Calculated properties

1. AlGaNP in P1, no. 1, +2.25% [100] uniaxial strain: PBEsol lowest optical phonon at the zone centre (negative if imaginary) 105.5 cm⁻¹
2. Li3NbO4 in Imm2: r2SCAN lowest optical phonon at the zone centre (negative if imaginary) -43.67 cm⁻¹
3. cesium sodium mercury selenide CsNaHgSe2 in I-4m2, no. 119: PBEsol lowest optical phonon at the zone centre (negative if imaginary) 43.00 cm⁻¹
4. GeZr2S3Se3 in P3m1, no. 156, (10-10) in-plane biaxial strain of -0.75%: r2SCAN+rVV10 lowest optical phonon at the zone centre (negative if imaginary) 23.78 cm⁻¹
5. ZrOHI in R-3m, no. 166, 8 GPa: rVV10 lowest optical phonon at the zone centre (negative if imaginary) 66.79 cm⁻¹
6. calcium magnesium vanadium iodide CaMgVI6 in P312, no. 149, (0001) in-plane biaxial strain of +1%: r2SCAN+D3(BJ) lowest optical phonon at the zone centre (negative if imaginary) 45.86 cm⁻¹
7. Ti-Mo-Co compound Ti3Mo2Co in P4/mmm, no. 123: r2SCAN lowest optical phonon at the zone centre (negative if imaginary) 82.70 cm⁻¹
8. Ti-Ta-Zr-Al compound TiTaZrAl5 in P4/mmm, no. 123: PBEsol lowest optical phonon at the zone centre (negative if imaginary) 137.2 cm⁻¹, resistivity from phonons at 300 K (in the basal plane) 14.43 μΩ cm, resistivity from phonons at 300 K (along c) 30.14 μΩ cm, electron-phonon coupling constant λ 0.184, electrons' mean free path at 300 K 11.77 nm